DFT results

Crystal & Space group & Functional & Calculated E_g [eV] \\
\hline
CaLu2O4 & Pnma & hybrid DFT (HSE06) & 5.3 \\
LiMoSb2O8 & Cmmm & hybrid DFT (HSE06) & 1.1 \\